Calculated properties

Q: What does r2SCAN+U give for triclinic CuFe2H2As2O10 [P-1, No. 2]?
A: The number of 3d electrons per copper atom in filled states is 9.2, the centroid of the occupied Cu 3d PDOS (E_VBM = 0) is -3.17 eV, the number of 3d electrons per iron atom in filled states is 5.7, the centroid of the occupied Fe 3d PDOS (E_VBM = 0) is -5.81 eV, the number of 1s electrons per hydrogen atom in filled states is 0.3 and the centroid of the occupied H 1s PDOS (E_VBM = 0) is -7.85 eV.

Q: What does r2SCAN give for Zr3Rh7Si4 [C2/m]?
A: The number of 4d electrons per zirconium atom in filled states is 2.9, the mean energy of the filled zirconium 4d states measured from the Fermi level is -2.81 eV, the number of 4d electrons per rhodium atom in filled states is 8.3, the mean energy of the filled rhodium 4d states measured from the Fermi level is -3.22 eV, the number of 3p electrons per silicon atom in filled states is 2.8 and the mean energy of the filled silicon 3p states measured from the Fermi level is -4.17 eV.

Q: What does r2SCAN+rVV10 give for struvite-(K) (KMgPO4·6H2O)?
A: The number of 2p electrons per oxygen atom in filled states is 5.1 and the centroid of the occupied O 2p PDOS (E_VBM = 0) is -3.03 eV.

Task: estimate the r2SCAN result for ScTiAg [P4/nmm].
Answer: number of 3d electrons per scandium atom in filled states 1.9, mean energy of the filled scandium 3d states measured from the Fermi level -1.29 eV, number of 3d electrons per titanium atom in filled states 2.9, mean energy of the filled titanium 3d states measured from the Fermi level -1.08 eV, number of 4d electrons per silver atom in filled states 9.8 and mean energy of the filled silver 4d states measured from the Fermi level -5.14 eV

Task: estimate the r2SCAN result for monoclinic IrCuZn3 [C2/m, No. 12].
Answer: number of 5d electrons per iridium atom in filled states 8.6, mean energy of the filled iridium 5d states measured from the Fermi level -2.80 eV, number of 3d electrons per copper atom in filled states 9.8, mean energy of the filled copper 3d states measured from the Fermi level -3.39 eV, number of 3d electrons per zinc atom in filled states 10 and mean energy of the filled zinc 3d states measured from the Fermi level -7.67 eV

Task: estimate the r2SCAN result for orthorhombic Ba2Ir4Sn5 [Cmcm, No. 63].
Answer: number of 5p electrons per tin atom in filled states 2.9 and centroid of the occupied Sn 5p PDOS (E_VBM = 0) -3.31 eV

Task: estimate the r2SCAN+rVV10 result for triclinic C11H14Cl2F4N2OOs [P-1, No. 2].
Answer: number of 2p electrons per nitrogen atom in filled states 2.5, centroid of the occupied N 2p PDOS (E_VBM = 0) -7.70 eV, number of 1s electrons per hydrogen atom in filled states 0.6, centroid of the occupied H 1s PDOS (E_VBM = 0) -7.59 eV, number of 5d electrons per osmium atom in filled states 5.6 and centroid of the occupied Os 5d PDOS (E_VBM = 0) -3.85 eV

Task: estimate the r2SCAN result for tetragonal Nb2Co2Ir [P4/mbm, No. 127].
Answer: number of 4d electrons per niobium atom in filled states 4.3, mean energy of the filled niobium 4d states measured from the Fermi level -2.97 eV, number of 3d electrons per cobalt atom in filled states 7.8, mean energy of the filled cobalt 3d states measured from the Fermi level -2.56 eV, number of 5d electrons per iridium atom in filled states 7.9 and mean energy of the filled iridium 5d states measured from the Fermi level -3.10 eV

Task: estimate the r2SCAN result for tetragonal RbKGa3 [I4/mmm, No. 139].
Answer: number of 4p electrons per rubidium atom in filled states 6.0, centroid of the occupied Rb 4p PDOS (E_VBM = 0) -12.94 eV, number of 3p electrons per potassium atom in filled states 6.0, centroid of the occupied K 3p PDOS (E_VBM = 0) -16.08 eV, number of 4s electrons per gallium atom in filled states 1.2 and centroid of the occupied Ga 4s PDOS (E_VBM = 0) -6.00 eV

Task: estimate the r2SCAN+rVV10 result for cubic Cs2EuSnCl6 [Fm-3m, No. 225].
Answer: number of 5p electrons per cesium atom in filled states 6.0, centroid of the occupied Cs 5p PDOS (E_VBM = 0) -10.51 eV, number of 5d electrons per europium atom in filled states 1.0, centroid of the occupied Eu 5d PDOS (E_VBM = 0) -5.65 eV, number of 4f electrons per europium atom in filled states 7.0 and centroid of the occupied Eu 4f PDOS (E_VBM = 0) -0.08 eV

Task: estimate the r2SCAN result for Sm2Be2GeO7 [P-421m].
Answer: number of 5d electrons per samarium atom in filled states 1.1, centroid of the occupied Sm 5d PDOS (E_VBM = 0) -2.16 eV, number of 4s electrons per germanium atom in filled states 0.5, centroid of the occupied Ge 4s PDOS (E_VBM = 0) -7.09 eV, number of 4p electrons per germanium atom in filled states 1.0 and centroid of the occupied Ge 4p PDOS (E_VBM = 0) -4.22 eV

Q: What does r2SCAN give for CaScAlSiO6 [C2]?
A: The number of 2p electrons per oxygen atom in filled states is 5.2 and the centroid of the occupied O 2p PDOS (E_VBM = 0) is -2.30 eV.

Task: estimate the r2SCAN result for rhombohedral BaSr2Pt9 [R-3m, No. 166].
Answer: number of 5p electrons per barium atom in filled states 6.0, mean energy of the filled barium 5p states measured from the Fermi level -12.84 eV, number of 5d electrons per platinum atom in filled states 9.1 and mean energy of the filled platinum 5d states measured from the Fermi level -3.05 eV

Q: What does r2SCAN+rVV10 give for rhombohedral Sr8PtN4 [R-3m, No. 166]?
A: The number of 5d electrons per platinum atom in filled states is 9.6, the mean energy of the filled platinum 5d states measured from the Fermi level is -2.21 eV, the number of 2p electrons per nitrogen atom in filled states is 4.8 and the mean energy of the filled nitrogen 2p states measured from the Fermi level is -1.26 eV.

Task: estimate the r2SCAN result for hexagonal BaPd3In2 [P6/mmm, No. 191].
Answer: number of 5p electrons per indium atom in filled states 2.2 and mean energy of the filled indium 5p states measured from the Fermi level -2.88 eV

Task: estimate the r2SCAN result for tetragonal KNaPrNbO5 [P4/nmm, No. 129].
Answer: number of 2p electrons per oxygen atom in filled states 4.9 and centroid of the occupied O 2p PDOS (E_VBM = 0) -1.91 eV

Task: estimate the r2SCAN result for orthorhombic Ni2GeP [Pnma, No. 62].
Answer: number of 3p electrons per phosphorus atom in filled states 3.7 and mean energy of the filled phosphorus 3p states measured from the Fermi level -5.00 eV

Q: What does r2SCAN give for monoclinic Pr2Mo2C3 [P21/c, No. 14]?
A: The number of 5d electrons per praseodymium atom in filled states is 2.1, the number of 4d electrons per molybdenum atom in filled states is 5.0, the mean energy of the filled molybdenum 4d states measured from the Fermi level is -3.29 eV, the number of 2p electrons per carbon atom in filled states is 3.1 and the mean energy of the filled carbon 2p states measured from the Fermi level is -3.70 eV.

Q: What does r2SCAN give for orthorhombic La2RuIrIn4 [Amm2, No. 38]?
A: The number of 5d electrons per iridium atom in filled states is 8.1, the mean energy of the filled iridium 5d states measured from the Fermi level is -2.55 eV, the number of 5s electrons per indium atom in filled states is 1.0, the mean energy of the filled indium 5s states measured from the Fermi level is -6.14 eV, the number of 5p electrons per indium atom in filled states is 2.0 and the mean energy of the filled indium 5p states measured from the Fermi level is -2.87 eV.

Task: estimate the r2SCAN+rVV10 result for orthorhombic BaPdBi2 [Cmmm, No. 65].
Answer: number of 5p electrons per barium atom in filled states 6.0, mean energy of the filled barium 5p states measured from the Fermi level -14.28 eV, number of 4d electrons per palladium atom in filled states 9.4, mean energy of the filled palladium 4d states measured from the Fermi level -3.40 eV, number of 6s electrons per bismuth atom in filled states 1.8 and mean energy of the filled bismuth 6s states measured from the Fermi level -11.25 eV

Q: What does r2SCAN give for cubic TiFeRuSi [F-43m, No. 216]?
A: The number of 3p electrons per silicon atom in filled states is 2.9 and the centroid of the occupied Si 3p PDOS (E_VBM = 0) is -4.63 eV.

Task: estimate the r2SCAN result for cubic Cu3AsO4 [P-43m, No. 215].
Answer: number of 3d electrons per copper atom in filled states 9.8, mean energy of the filled copper 3d states measured from the Fermi level -1.15 eV, number of 4s electrons per arsenic atom in filled states 0.6, mean energy of the filled arsenic 4s states measured from the Fermi level -11.74 eV, number of 4p electrons per arsenic atom in filled states 1.3 and mean energy of the filled arsenic 4p states measured from the Fermi level -8.13 eV

Q: What does r2SCAN give for triclinic ordered Ge0.4375Si0.5625 [P1, No. 1]?
A: The number of 4s electrons per germanium atom in filled states is 1.3, the centroid of the occupied Ge 4s PDOS (E_VBM = 0) is -9.31 eV, the number of 4p electrons per germanium atom in filled states is 2.8, the centroid of the occupied Ge 4p PDOS (E_VBM = 0) is -3.65 eV, the number of 3p electrons per silicon atom in filled states is 2.7 and the centroid of the occupied Si 3p PDOS (E_VBM = 0) is -3.85 eV.

Task: estimate the r2SCAN result for tetragonal ZrNi2Ga2 [P4/nmm, No. 129].
Answer: number of 4d electrons per zirconium atom in filled states 2.9, mean energy of the filled zirconium 4d states measured from the Fermi level -2.21 eV, number of 3d electrons per nickel atom in filled states 8.8, mean energy of the filled nickel 3d states measured from the Fermi level -2.09 eV, number of 4s electrons per gallium atom in filled states 1.2 and mean energy of the filled gallium 4s states measured from the Fermi level -7.11 eV